Relaxed structures from a DFT study of an O vacancy near the interface of Al2O3 on Si(001)

They can include metastable forms and reference structures, such as a clean host or a free molecule. Learned potentials proposed many of the starting structures, and made any amorphous part.

A periodic cell (Al108H8O185Si208, charge +1, net moment 1 μB), relaxed in HSE06:
509
Lattice="10.8885 10.8885 0 -10.8885 10.8885 0 0.0498 0.3116 31.9149" pbc="T T T"
O 1.421 4.226 0.097
O -6.858 7.095 0.12
O 4.026 7.093 0.122
O 1.446 15.132 0.075
Si -2.508 2.597 0.548
Si 0.226 5.297 0.548
Si -5.789 5.925 0.546
Si 5.096 5.92 0.537
Si -4.882 10.432 0.518
Si 6.005 10.456 0.53
Si -2.515 13.475 0.568
Si 0.249 16.197 0.562
Si -0.178 0.489 0.674
Si 2.543 3.181 0.729
Si 3.034 8.249 0.731
Si -7.85 8.256 0.722
Si -3.157 8.773 0.672
Si 7.727 8.787 0.659
Si -0.193 11.324 0.7
Si 2.556 14.078 0.731
Si 1.377 6.961 1.822
Si 6.796 6.983 1.838
Si 1.389 17.861 1.83
Si -1.337 4.182 1.893
Si -4.096 6.981 1.855
Si -1.4 9.704 1.911
Si 9.501 9.729 1.872
Si -4.013 12.229 1.855
Si 6.887 12.245 1.853
Si -1.324 15.066 1.888
Si 1.42 1.562 2.003
Si 4.104 4.34 1.986
Si -6.583 9.678 2.009
Si 4.305 9.677 2.009
Si 1.423 12.438 1.983
Si 4.103 15.238 2
Si -2.696 5.603 3.183
Si 0.036 8.319 3.192
Si 2.842 11.045 3.25
Si -5.37 13.732 3.162
Si 5.522 13.737 3.164
Si -2.691 16.493 3.17
Si 0.032 19.225 3.177
Si -0.007 2.874 3.345
Si 2.708 5.66 3.32
Si -8.048 11.045 3.252
Si 0.001 13.752 3.337
Si 2.71 16.557 3.331
Si -5.353 8.274 3.388
Si 5.54 8.271 3.38
Si -2.683 11.035 3.371
Si 8.218 11.039 3.357
Si -4.032 15.114 4.549
Si -4.035 4.225 4.559
Si -1.334 6.965 4.574
Si -9.472 9.68 4.564
Si 1.42 9.678 4.564
Si -6.732 12.433 4.607
Si 4.159 12.433 4.603
Si -1.332 17.861 4.56
Si -1.325 1.512 4.702
Si 1.379 4.257 4.655
Si -6.783 6.967 4.691
Si 4.105 6.963 4.68
Si -4.011 9.648 4.717
Si 6.885 9.65 4.703
Si -1.324 12.4 4.7
Si 1.381 15.143 4.651
Si 0.074 0.134 5.975
Si -2.699 2.9 5.995
Si 2.77 2.882 5.974
Si -5.396 5.567 5.963
Si 0.02 5.623 5.984
Si 5.494 5.568 5.956
Si -8.143 8.345 5.995
Si -2.643 8.291 6.024
Si 2.75 8.342 5.991
Si 0.075 11.021 5.974
Si -5.401 11.055 5.998
Si 5.493 11.054 5.99
Si -2.698 13.792 5.99
Si 2.773 13.77 5.971
Si 0.019 16.515 5.974
Si -2.641 19.182 6.015
Si 1.415 1.506 7.338
Si 4.134 4.234 7.327
Si -1.328 4.253 7.348
Si -4.039 6.928 7.342
Si 6.851 6.931 7.335
Si 1.398 6.973 7.347
Si -6.775 9.693 7.35
Si -1.279 9.675 7.345
Si 4.118 9.693 7.344
Si 9.608 9.674 7.344
Si 1.418 12.395 7.333
Si -1.327 15.146 7.342
Si 4.132 15.12 7.329
Si 1.396 17.861 7.344
Si -4.04 12.417 7.357
Si 6.848 12.413 7.359
Si 0.035 2.867 8.692
Si -2.679 5.596 8.72
Si 2.78 5.599 8.685
Si -5.403 8.312 8.688
Si 0.058 8.332 8.717
Si 5.489 8.315 8.686
Si -8.132 11.036 8.716
Si -2.65 11.042 8.69
Si 2.761 11.037 8.711
Si 8.237 11.04 8.693
Si -5.412 13.779 8.701
Si 0.039 13.76 8.684
Si 5.477 13.776 8.702
Si -2.676 16.489 8.716
Si 2.778 16.486 8.683
Si 0.056 19.22 8.715
Si 1.408 4.234 10.03
Si -4.016 9.671 10.033
Si 6.872 9.673 10.04
Si -6.766 12.405 10.037
Si 4.125 12.404 10.039
Si 1.409 15.123 10.029
Si -1.315 1.509 10.088
Si -4.04 4.231 10.066
Si -6.751 6.944 10.065
Si -1.32 6.987 10.051
Si 4.141 6.951 10.063
Si -9.491 9.68 10.093
Si 1.401 9.684 10.089
Si -1.311 12.403 10.08
Si -4.037 15.124 10.06
Si -1.318 17.876 10.053
Si -2.713 2.86 11.438
Si 2.747 2.851 11.389
Si -5.352 5.613 11.439
Si 0.049 5.617 11.364
Si -8.125 8.296 11.419
Si -2.675 8.324 11.438
Si 2.769 8.304 11.418
Si 8.216 8.325 11.44
Si -5.362 11.068 11.357
Si 5.525 11.071 11.368
Si 2.751 13.742 11.388
Si -2.707 13.754 11.43
Si -5.348 16.507 11.434
Si 0.051 16.506 11.367
Si 0.033 0.141 11.476
Si 0.035 11.035 11.467
Si -1.347 4.293 12.694
Si -6.702 9.689 12.661
Si 4.185 9.696 12.675
Si -6.72 15.073 12.681
Si 4.168 15.067 12.696
Si -1.347 15.186 12.697
Si 1.406 1.518 12.812
Si 1.386 6.941 12.77
Si -3.985 6.965 12.847
Si -1.362 9.69 12.838
Si 9.527 9.684 12.849
Si -4.055 12.378 12.819
Si 1.408 12.411 12.804
Si 6.829 12.38 12.84
Si 1.386 17.821 12.782
Si -3.981 17.855 12.847
Si -0.052 2.944 14.048
Si 2.828 5.525 13.991
Si -0.048 13.831 14.042
Si 2.83 16.406 14.009
Si -5.366 8.422 14.094
Si 5.531 8.423 14.096
Si -8.023 10.988 14.058
Si 2.859 11.003 14.066
Si -2.608 5.57 14.216
Si -0.006 8.284 14.151
Si -5.431 13.76 14.152
Si 5.452 13.761 14.185
Si -2.606 16.463 14.221
Si -0.01 19.16 14.164
Si -2.739 11.04 14.256
Si 8.154 11.039 14.27
Si 4.157 6.966 15.248
Si 1.444 4.196 15.336
Si -6.727 6.964 15.262
Si 1.44 15.072 15.349
Si -9.437 9.655 15.356
Si 1.445 9.669 15.356
Si -1.391 1.657 15.514
Si -6.78 12.375 15.54
Si -1.388 12.541 15.497
Si -4.045 15.082 15.518
Si 6.849 15.093 15.541
Si 4.091 12.375 15.575
Si -1.287 6.946 15.657
Si -4.12 9.689 15.691
Si 6.775 9.684 15.702
Si -1.288 17.828 15.686
Si -10.41 11.492 16.371
Si 0.453 11.48 16.4
Si 2.157 2.294 16.538
Si 5.694 5.893 16.628
Si 2.684 8.136 16.602
Si 2.124 13.17 16.566
Si 2.669 18.998 16.617
Si 0.526 5.816 16.725
Si -5.174 5.919 16.652
Si 0.514 16.668 16.755
Si -2.901 8.116 16.998
Si -2.913 13.615 17.023
Si 7.962 13.61 17.049
Si -2.926 18.984 17.025
O 1.573 7.026 17.127
Si -5.28 11.335 17.065
Si 5.602 11.312 17.078
O 1.569 17.877 17.163
O -4.026 6.932 17.308
O -4.045 17.792 17.27
O -3.896 12.267 17.497
O 6.962 12.273 17.506
H 0.175 0.324 17.806
H 4.919 5.334 17.753
O -7.313 8.689 17.807
O 3.594 8.707 17.794
H 0.134 11.231 17.84
H 4.928 16.253 17.769
O 2.143 2.363 18.202
O 0.444 5.056 18.173
O 2.066 13.236 18.237
O 0.432 15.895 18.201
O -2.33 8.8 18.338
O 8.472 8.733 18.417
O -2.59 3.313 18.491
O -2.57 14.221 18.457
O 5.22 11.231 18.723
O -5.697 11.295 18.695
Al 1.009 3.616 19.213
Al -9.308 11.73 19.24
O -9.447 10.022 19.29
O 1.505 10.011 19.276
Al 1.612 11.717 19.301
Al 1.03 14.47 19.301
Al 3.72 8.241 19.446
Al -3.842 11.797 19.38
Al 7.009 11.759 19.398
Al -7.19 8.241 19.46
O 5.421 7.595 19.612
O 8.76 11.454 19.599
O 2.476 15.526 19.627
O 0.316 2.031 19.668
O 2.437 4.633 19.65
Al 1.129 6.031 19.743
O -5.499 7.56 19.666
O -2.095 11.514 19.657
Al 1.133 16.918 19.707
O -5.545 15.574 19.821
O 5.446 15.58 19.815
O -3.008 16.472 19.849
O -2.929 5.568 19.915
Al -2.232 9.631 19.893
Al 8.601 9.617 19.946
O 0.39 12.871 19.898
O 2.237 7.448 19.989
Al -4.677 17.003 20.04
O 2.21 18.347 19.999
Al -4.586 6.135 20.074
O -0.199 7.22 20.115
Al -3.201 14.626 20.127
O -0.235 18.077 20.052
Al -3.238 3.742 20.157
O -3.977 10.166 20.237
Al 0.858 8.779 20.348
O -4.311 13.196 20.291
O 6.59 13.154 20.33
Al 0.819 19.646 20.342
O 6.866 10.168 20.375
Al -6.451 11.124 20.358
Al 4.466 11.052 20.405
O 0.165 4.666 20.501
O -8.01 11.934 20.46
O 2.942 11.929 20.469
Al -1.065 1.544 20.617
Al 3.862 4.392 20.591
O -6.613 9.429 20.639
Al 3.925 15.323 20.551
O 0.231 15.569 20.556
Al -1.815 17.529 20.648
O 4.26 9.366 20.709
Al -1.73 6.591 20.757
O -0.715 9.698 20.798
Al -1.045 12.381 20.791
O -0.764 20.463 20.825
Al -4.884 8.766 20.881
O -2.846 8.08 20.998
Al 5.995 8.677 20.996
O -2.859 18.983 21.088
O -1.807 3.072 21.19
O -1.812 13.971 21.178
O 4.174 13.941 21.61
O -6.787 13.884 21.655
O -4.715 6.522 21.83
O 6.082 6.593 21.793
O -5.63 11.599 21.872
O -0.277 0.874 22.026
O 3.416 5.461 22.026
O 5.166 11.618 21.951
Al -8.138 12.756 22.019
Al 2.897 12.783 22.018
Al -5.031 13.369 22.04
O 3.445 16.404 21.979
Al -0.416 4.279 22.104
O 1.355 9.187 22.096
Al 5.859 13.368 22.064
O -3.95 14.922 22.05
O 6.958 14.897 22.069
Al -0.487 15.429 22.123
O 1.353 20.053 22.114
O -1.846 16.621 22.2
O 1.475 3.085 22.321
O -1.731 5.642 22.308
O 1.6 14.037 22.31
O -0.398 11.75 22.372
Al -0.26 20.883 22.516
Al -0.305 9.872 22.564
O -4.661 9.109 22.663
Al 4.646 6.434 22.781
Al -6.194 6.454 22.751
Al -2.802 8.387 22.808
O 6.124 9.11 22.772
O -1.011 8.137 22.942
Al 8.198 8.414 22.88
Al -4.214 10.916 22.868
Al 6.603 10.889 22.921
O -3.484 12.528 22.879
O 7.332 12.511 22.936
Al 2.194 15.581 22.929
Al -2.571 3.062 22.997
Al 2.2 4.564 22.96
O 0.744 5.482 22.975
Al -2.544 14.001 22.957
O 0.734 16.543 23.009
Al -3.676 5.518 23.119
Al -3.679 16.44 23.078
O -6.886 7.954 23.233
O -0.914 19.184 23.215
O -2.552 10.146 23.262
O 8.284 10.173 23.255
O -8.751 11.746 23.312
O 2.127 11.846 23.288
O 3.938 7.874 23.391
Al -8.45 8.745 23.389
Al 2.392 8.705 23.399
Al 0.556 12.941 23.409
O -0.775 14.18 23.402
Al 0.382 1.703 23.543
O -0.833 3.077 23.473
Al -0.154 6.799 23.699
O -5.549 13.565 23.947
O -3.278 18.023 23.944
O -3.264 7.12 23.963
O 5.271 13.615 23.964
O -5.388 16.407 23.985
O 5.479 16.442 24.016
Al 0.036 17.892 23.959
O -0.21 21.697 24.238
O -2.966 4.293 24.335
Al -5.914 9.159 24.265
Al 4.894 9.171 24.346
O -2.916 15.238 24.303
O 2.998 4.065 24.43
O 1.246 7.8 24.405
O 2.967 15.052 24.403
O -0.189 10.063 24.476
O -5.125 10.786 24.459
O 5.705 10.803 24.547
O 3.138 9.845 24.577
O 1.486 18.73 24.58
O -7.662 9.752 24.673
Al -6.115 15.025 24.671
Al 4.721 15.081 24.704
Al 9.069 10.459 24.826
Al -1.877 10.386 24.872
Al 2.199 11.404 25.037
Al -8.694 11.294 25.071
Al -5.757 12.27 25.083
Al 5.088 12.319 25.096
O -0.67 6.075 25.233
O 1.035 13 25.199
O 1.065 1.98 25.307
O -0.62 17.038 25.35
Al -2.052 5.029 25.598
Al -3.547 7.629 25.641
Al 7.357 7.66 25.602
O -5.209 8.275 25.647
O -7.397 12.411 25.646
Al -2.013 15.965 25.592
Al 0.693 8.913 25.661
O 8.478 9.036 25.712
O 3.45 12.515 25.688
Al 2.36 3.063 25.835
O 5.654 8.279 25.782
O -2.403 8.983 25.783
Al 2.305 14.095 25.844
O -2.346 11.492 26.15
O 8.52 11.466 26.2
Al 2.001 19.312 26.214
O -9.415 10.206 26.429
O 1.292 10.451 26.398
O -6.33 15.125 26.442
O -3.158 6.098 26.473
O 4.453 15.213 26.481
O 1.847 15.817 26.548
O -3.143 17.032 26.459
O 1.84 4.843 26.601
O -4.983 12.842 26.573
O 5.871 12.917 26.571
O -1.016 4.232 26.799
Al 0.27 5.779 26.793
O -1.031 15.135 26.83
O 3.461 18.328 26.782
Al 3.481 5.615 26.945
Al 0.279 16.636 26.928
O 0.498 7.67 26.953
Al 3.393 16.594 27.088
Al -3.492 12.25 27.206
Al 7.343 12.271 27.193
O 0.796 18.405 27.183
Al -5.714 8.118 27.448
Al -2.716 9.704 27.436
Al 8.262 9.809 27.363
Al 5.529 8.218 27.63
O -3.732 8.28 27.737
Al -10.437 10.893 27.734
Al -6.112 13.726 27.682
O -8.094 13.754 27.67
O 2.698 13.778 27.735
Al 4.708 13.756 27.678
O 7.342 8.335 27.822
Al 0.37 10.939 27.819
O -0.917 20.639 27.909
Al -1.213 3.001 27.996
O -0.981 9.767 27.963
Al -1.219 13.934 28.06
Al -3.313 6.593 28.206
O 7.033 10.901 28.226
O -2.917 13.546 28.204
O 7.971 13.54 28.183
Al -3.189 17.476 28.206
O -0.266 1.542 28.325
O -5.279 6.514 28.259
O 5.749 6.578 28.332
O -3.82 10.89 28.251
O -6.214 9.453 28.382
O -0.297 12.464 28.393
Al -0.295 8.153 28.483
O 4.713 9.408 28.494
Al -0.229 19.057 28.476
O 0.492 5.399 28.597
O -1.402 17.783 28.556
Al 1.875 4.281 28.67
O 3.349 5.293 28.747
O -1.558 6.997 28.657
O 0.522 16.1 28.683
O 4.413 12.248 28.773
O -6.433 12.267 28.813
O -9.058 11.004 28.926
O 1.788 10.965 28.943
O -5.262 14.691 28.941
Al 1.904 15.071 28.893
O 3.309 16.149 28.859
Al 2.69 12.446 28.965
Al -8.163 12.498 28.955
O 5.594 14.656 28.958
Al -5.437 10.76 29.151
Al 5.453 10.794 29.178
O -2.931 5.211 29.276
O -2.875 16.11 29.309
Al 4.999 5.413 29.41
Al 4.988 16.273 29.439
Al 7.279 14.525 29.534
O -0.93 3.579 29.646
Al -1.077 5.469 29.612
Al -3.599 14.543 29.561
O -0.969 14.436 29.747
Al -1.034 16.317 29.665
O 1.653 2.814 29.79
O 0.632 8.59 29.801
O 1.651 13.587 29.922
O 0.578 19.563 29.852
Al 0.009 2.146 30.165
Al -0.037 12.986 30.236
Al 1.417 9.944 30.378
Al -9.451 10.005 30.375
O -5.175 10.91 30.862
O 5.71 10.983 30.878
O 0.393 11.312 31.047
O -10.424 11.405 31.034
O -5.394 16.438 31.034
O 5.519 16.445 31.047
O 7.558 14.056 31.148
O -0.577 6.016 31.173
H -2.679 8.71 31.206
H 8.187 8.73 31.186
O -3.349 14.055 31.175
O -0.55 16.946 31.192
O -8.262 9.617 31.508
O 2.611 9.61 31.52
H -7.532 13.726 31.545
H 3.413 13.766 31.562
O -1.078 2.031 31.87
O -1.093 12.878 31.903
